First-principles data

| crystal | system | theory | remark | adsorption energy, negative when adsorption is favourable [eV] |
|---|---|---|---|---|
| adsorbed B₂H₆ on a dried amorphous SiO₂ surface having strained, exposed Si atoms and 1.4 free OH groups per nm² | undissociated, 0.69 molecules/nm² | rev-vdW-DF2//r²SCAN+rVV10 | the same calculation in r2SCAN+rVV10 missed its lab check; one small patch, and a learned potential made the glass; the surface is metastable, as it has a lower form | -0.39 |